Calculated properties

Pb3S2Te (I4/mmm, No. 139), -0.5% [001] uniaxial strain; PET-OMat-S (machine-learned potential); energy relative to the unstrained cell: 0.268 meV/atom; uniaxial stress, positive in tension: -0.559 GPa
WMo5 (P2/m), -0.5% uniaxial strain along [100]; GGA-PBEsol (remark: doubtful); energy relative to the unstrained cell: 0.369 meV/atom
Pb3SSe2 (C2/m, No. 12), (001) in-plane biaxial strain of +1.2%; r2SCAN+rVV10; energy relative to the unstrained cell: 1.939 meV/atom; mean in-plane stress, positive in tension: 0.906 GPa
MgZnSe2 (P3m1, No. 156), +1.5% [0001] uniaxial strain; SevenNet-l3i5 (machine-learned potential); energy relative to the unstrained cell: 1.250 meV/atom; uniaxial stress, positive in tension: 1.063 GPa